Simulation summary

vdW-DF2 run on CsSrSbBr6 (P312, trigonal), (11-20) slab, d_slab = 11.4 Å (remark: doubtful: the cells may differ in a second way, such as a distortion that only some of them made, so their differences needn't come from the stated change) finished: theoretical minimum direct band gap = 2.311 eV
DFT-HSE06 run on PbCuF4 (C2/m, monoclinic), (100) slab, d_slab = 11.7 Å finished: maximum atom-resolved spin moment = 0.799 μ_B
PET-OMat-S (machine-learned potential) run on tetradymite-type Sb2SeTe2 (R-3m), Bi substituting for Se, 1 in 7 (remark: doubtful: it includes the strain energy of another functional's geometry) finished: substitution energy = 1.57 eV
SOGGA run on La5Sn3O (Fmmm, orthorhombic), Cl(O) defect, substituted fraction x = 1/4 (remark: doubtful: it includes the strain energy of another functional's geometry) finished: substitution energy = 3.25 eV
HSE12s run on Ba3Pd2Ag7 (R-3m) finished: theoretical VBM–CBM gap = 0.00 eV
DFT-r2SCAN run on LaAl2C2 (P-3m1), (10-11) surface, 11.0 Å film finished: specific surface energy = 1.38 J m-2
DFT-r2SCAN run on Sr3MnN3 (P6_3/m, hexagonal), (0001) slab, d_slab = 5.2 Å finished: specific surface energy = 0.69 J m-2
DFT-r2SCAN run on Fe2CoGe (F-43m, cubic) finished: E_form = -0.12 eV/atom
DD-PBE0 run on Ba2H2O2ClI (P3m1, trigonal) finished: theoretical width of the largest electronic gap close to EF = 5.866 eV, theoretical energy gap between occupied and unoccupied states = 5.866 eV
DFT-r2SCAN run on famatinite In0.25Ga0.75As finished: a-axis lattice constant = 5.785 Å, cell parameter along the c axis = 11.52 Å
r2SCAN+D3(BJ) run on NdTe3 (Cmcm, orthorhombic) finished: near-Fermi-level density of states (DOS, window half-width ≈ 0.2 eV) = 0.262 states/eV per atom, spin polarisation near the Fermi level = 25.37 %, maximum atom-resolved spin moment = 2.783 μ_B
DFT-HSE06 run on Nb6FeRh (Pm-3, cubic) finished: near-Fermi-level density of states (DOS, window half-width ≈ 0.4 eV) = 0.498 states/eV per atom
DFT-PBEsol run on Hf2Nb2Zn (I4/mmm) finished: K0 = 137 GPa
DFT-r2SCAN run on Mo3S5Te, neutral V(S) defect (site 4 of 5) in a sheet, 27-site supercell, all Δμ = 0 relative to the elemental phases (remark: doubtful: it includes the strain energy of another functional's geometry) finished: formation enthalpy = 2.69 eV
DFT-r2SCAN run on CaY5Se6 (C2/m, monoclinic) finished: atomic volume = 24.1 Å³ per atom
RS-DDH run on SrSnF6 (P312) finished: theoretical VBM–CBM gap = 11.20 eV